Calculated properties

bare (100) surface of MgO, ordered monolayer of the thiol C4H10S (R-SH → RS* + H*, R = butyl, H* on a surface anion), 3.25 molecules per nm², 2 per cell
functional: rev-vdW-DF2
remark: protons moved, so the layer isn't quite the equation's product
number of gauche bonds in the tails: 0 per cell
mean number of bonds to the surface: 1 per molecule
mean bond length from the molecule's S to the surface's Mg: 2.71 Å

amorphous InGaO_x (In/Ga = 1/1), O atom (neighbours Ga at 1.92 Å (which has 6 O), In at 2.03 Å (4 O), In at 2.20 Å (6 O); 3.03 Å from the defect) at an O vacancy (charge 0; the missing O was bonded to 1 In and 2 Ga; nearest metals In at 1.3 Å, Ga at 1.6 Å, In at 3.5 Å, Ga at 3.5 Å and Ga at 3.5 Å), 1 eV broadening, energy scale calibrated to ZnO's measured peak
functional: r2SCAN with half a core hole
remark: not checked against measurements; a learned potential made the glass; includes a lasting rearrangement of the glass
peak cross-section of the O K-edge absorption (1st of 2 peaks): 0.93 Mb
peak cross-section of the O K-edge absorption (2nd of 2 peaks): 1.02 Mb

gaseous Ir(OAc), name: (acetato)iridium
functional: binary-encounter-Bethe (BEB) theory on G0W0 levels//ωB97X-D3(BJ)
remark: not checked against measurements; a ground state's spin is unsure
total electron-impact ionization cross section at 50 eV: 15.1 Å²
total electron-impact ionization cross section at 70 eV: 16.0 Å²
total electron-impact ionization cross section at 100 eV: 15.7 Å²
total electron-impact ionization cross section at 200 eV: 12.8 Å²
total electron-impact ionization cross section at 500 eV: 7.72 Å²
total electron-impact ionization cross section at 1000 eV: 4.73 Å²

gas-phase reaction Cu(Me-amd) → CuH + CH3NC(CH3)NCH2, Me-amd: N,N'-dimethylacetamidinate
functional: PBE0-D3(BJ)
remark: the same calculation in ωB97M-V missed its lab check on main-group barriers; the saddle lies below the separated products
activation entropy at 298 K and 1 bar (one step): -16 J/(mol K)

wurtzite aluminum nitride (space group P63mc), Hf_Al–H_i complex, charge +1, spin 1/2, about Cs symmetry, nucleus: Al with 4 N at 1.88 to 1.90 Å, 3.63 Å from the atom with the most spin
functional: DD-PBE0 on HSE06 geometries
remark: this charge is never the stable one; the sign means little, as η is near 1
quadrupole coupling eQVzz/h of ²⁷Al: 1.70 MHz

reaction Rh(acac)(CO)2* + O* → Rh(acac)(CO)* + CO2* on Rh(211) precovered with 7.9 O per nm², 1.78 nm² cell, acac: acetylacetonate
functional: rev-vdW-DF2
remark: the barrier may be too high, as the path starts above the reactants' lowest state; the layer rearranges into a higher form than its reference, and a lower one may exist; the barrier may be too low, as DFT didn't follow the whole path; DFT didn't follow the whole path
Rh-C distance in the transition state (breaking bond): 1.95 Å
C-O distance in the transition state (forming bond): 1.79 Å
magnitude of the transition state's imaginary frequency (rigid slab): 430 cm-1
net Bader charge on the adsorbate in the transition state: -0.52 e
zero-point correction to the forward barrier: -0.08 eV

Si-N bond scission by aqueous H3PO4 in SiF3-NHSiH3 (a model cluster for Si3N4), 2 further explicit waters, etchant at 1 mol/L, an alternative to the lowest path found, associative path
functional: ωB97M-V/SMD//B3LYP-D4
remark: this method missed its lab check; ωB97M-V's Si-N barriers are far below those from measured etch rates
Gibbs energy barrier at 25 °C (largest rise from the reactants or any minimum reached first): 48.1 kJ/mol

A-type lanthanum oxide, Ge_La–H_i complex, charge +1, spin 1/2, about Cs symmetry, nucleus: O with 1 Ge at 1.88 Å and 3 La at 2.52 to 2.60 Å, 1.88 Å from the atom with the most spin
functional: DD-PBE0 on HSE06 geometries
remark: this charge is never the stable one
isotropic ¹⁷O hyperfine coupling a: -87.8 MHz
axial ¹⁷O hyperfine coupling b (A∥ = a + 2b): -18.0 MHz
quadrupole coupling eQVzz/h of ¹⁷O: -4.83 MHz
net spin on the atom (in its Voronoi cell): 0.122 electrons

the reaction HfH(NH2)CpCl* → Hf(NH2)CpCl* + H* on Hf/N-terminated HfN(100)
functional: rev-vdW-DF2
remark: this method puts whole depositions too far uphill
reaction energy (each species adsorbed separately): 0.77 eV

monoclinic HfO2 (space group P21/c), Lu on Hf's site next to Ta on Hf's site, charge -1, spin 1/2, about C1 symmetry
functional: DD-PBE0 on HSE06 geometries
net spin on all the Hf atoms: 0.07 electrons
net spin on all the Lu atoms: 0.00 electrons
net spin on all the O atoms: 0.25 electrons
net spin on all the Ta atoms: 0.67 electrons

hydroxylated α-cristobalite SiO2(101) (single silanols, 4.9 OH/nm²), reaction O-Ga(NMe2)2* + NH3 → O-Ga(NH2)(NMe2)* + HNMe2 (co-reactant's ligand exchange; following O-H* + Ga(NMe2)3 → O-Ga(NMe2)2* + HNMe2; the grafted Ga is bonded to one O and one OH of the surface), 1.63 nm² cell
functional: rev-vdW-DF2//r2SCAN+rVV10
remark: not checked against measurements
reaction energy (from the separated reactants to the separated products): 0.50 eV
reaction energy (from the separated reactants to the separated products, at the best site found): 0.04 eV
reaction energy (from the separated reactants to the adsorbed products, before desorption): -0.83 eV
desorption energy of the gaseous product: 1.34 eV

amorphous Ta2O5 with 4.7 OH groups/nm², C atom (bonded to H and 2 C; one of 3 alike) of intact adsorbed pyridine, coverage 0.79 per nm²
functional: HSE06 ΔSCF on r2SCAN+rVV10 geometries
remark: its lab check passed, but had no case like this; one small patch, and a learned potential made the glass; the surface is metastable, as it has a lower form
core-level C 1s binding energy (from the vacuum level of the adsorbate-free surface, calibrated to one measured line): 290.05 eV

fluorinated w-ZnO(10-10), 11.9 F nm⁻², C atom (bonded to 3 H and C) of intact adsorbed EtOH, coverage 0.75 per nm²
functional: PBEsol ΔSCF on r2SCAN+rVV10 geometries
remark: its lab check passed, but had no case like this; the surface is metastable, as it has a lower form
core-level C 1s binding energy (from the vacuum level of the adsorbate-free surface, calibrated to one measured line): 290.73 eV

ZrO2(-111) (monoclinic, hydroxylated, bridging OH at 4.5 nm⁻²), surface Zr atom (bonded to 6 O and H; 1.3 Å below the adsorbate-free surface's top heavy atom) beside intact adsorbed SiH2I2, coverage 0.75 per nm²
functional: HSE06 ΔSCF on r2SCAN+rVV10 geometries
remark: its lab check passed, but had no case like this; at best metastable, as a reacted form is lower; a bond of the surface opens; less sure for a transition metal in a compound
core-level Zr 3d5/2 binding-energy shift (relative to the substrate's own line): 0.21 eV

a-InGaZnO (In:Ga:Zn = 1:3:6), O atom (bonded to 1 Ga and 3 Zn; 3.64 Å from the defect) at interstitial H (charge +1; as a hydroxyl; nearest metals Zn at 2.4 Å, Zn at 2.4 Å, Zn at 2.5 Å, Ga at 2.6 Å and Zn at 2.6 Å)
functional: HSE06 on r2SCAN geometries
remark: such values missed their lab check; a learned potential made the glass
quadrupole coupling C_Q of ¹⁷O: -2.66 MHz

bulk crystalline HfF4 (space group C2/c), etch reaction HfF4(s) + 3 NH3(g) → HfF(NH2)3(g) + 3 HF(g)
functional: r2SCAN+rVV10
overall reaction energy per atom removed: 6.41 eV

thermal ALD of W on W(110) from Cp2WH2, then O3, doses: 10 Pa for 2 s then 100 Pa for 10 s, with 5 s purges
functional: a mean-field microkinetic model on rev-vdW-DF2 (worse than guessing on published processes)
remark: this model missed its lab check; the growth of metal is probably false, as such processes give oxides; the precursor already loosens a ligand as it lands; the model has no sink for the precursor's carbon, so any that stays limits growth; no sign that the precursor is stable; saturation is unsure, as dense layers rebuild the surface; rests on which adsorbates are assumed to crowd each other; the precursor may go on decomposing, so the real window may end far lower; the film may be impure
highest temperature of the ALD window (scanned from 50 to 400 °C): 400 °C

MoCl4* + SiI3* → MoCl3* + SiClI3* on the Mo/Si-terminated tetragonal MoSi2(110) surface
functional: RPBE//rev-vdW-DF2
remark: this method puts whole depositions too far uphill
reaction energy (each species adsorbed separately): 0.77 eV

reaction Mo(CH2CHCH2)Cp(CO)2* → Mo(cyclo[CCHCHCHCH])(CH2CHCH2)(CO)2* + H* on Mo(110) precovered with 4.6 O per nm², 1.75 nm² cell
functional: rev-vdW-DF2
remark: this method missed its lab check on clean surfaces' barriers; the barrier may be too high, as the path starts above the reactants' lowest state
activation barrier from the adsorbed reactant: 1.46 eV
energy of the transition state less that on the clean surface, both relative to the gas: 0.91 eV

Ir(111)-(2×2)-O (θ = 1/4, fcc sites), Cl atom (bonded to Nb; Cl-Nb 2.28 Å; one of 2 alike) of intact adsorbed NbCl5, coverage 0.98 per nm²
functional: RPBE ΔSCF on r2SCAN+rVV10 geometries
remark: its lab check passed, but had no case like this; partly dissociated, with a bond stretched by over 18%; at best metastable, as a reacted form is lower; a bond of the surface opens
core-level Cl 2p3/2 binding energy (from the Fermi level, calibrated to one measured line): 198.00 eV

tetragonal SrTiO3 (space group I4/mcm), vacancy of Ti, net spin 1 μB at charge -1 and 0 μB at charge -2, in a metastable form at charge -2
functional: HISS + one-dimensional multiphonon theory with HSE06 coupling
remark: one charge is never the lowest (negative U); depends on the cell's size; may include a distortion of the host itself; other routes probably dominate; depends on where the coupling is taken; such values missed their lab check badly, and real capture can be far faster
direct multiphonon capture cross-section at 300 K (hole capture at charge -2): 3.8e-18 cm²

a-InGaZnO (In:Ga:Zn = 1:2:1), defect-free
functional: r2SCAN ΔSCF
remark: such values missed their lab check; a learned potential made the glass
change in the mean binding-energy difference O 1s less In 3d (relative to crystalline In2O3, highest of 8 quenched samples): 0.31 eV
scatter (1σ) of the change in the mean binding-energy difference O 1s less In 3d (over 8 quenched samples): 0.08 eV
change in the mean binding-energy difference O 1s less Zn 2p (relative to crystalline ZnO, mean over 8 quenched samples): -0.27 eV
change in the mean binding-energy difference O 1s less Zn 2p (relative to crystalline ZnO, lowest of 8 quenched samples): -0.36 eV
change in the mean binding-energy difference O 1s less Zn 2p (relative to crystalline ZnO, highest of 8 quenched samples): -0.18 eV
scatter (1σ) of the change in the mean binding-energy difference O 1s less Zn 2p (over 8 quenched samples): 0.06 eV

Au/Nb(100) (single adatom)
functional: RPBE
remark: the same calculation in r2SCAN+rVV10 missed its lab check on metal adatoms
adsorption energy from the free atom (negative if bound): -3.641 eV

bare (100) surface of TiC, ordered monolayer of the phosphonic acid C4H11O3P (R-PO(OH)2 → RPO3H* + ½ H2, R = butyl), 3.57 molecules per nm², 1 per cell
functional: optB88-vdW on rev-vdW-DF2 geometries
remark: not checked against measurements; noisy by about 0.05 eV
work function of the uncoated surface: 4.70 eV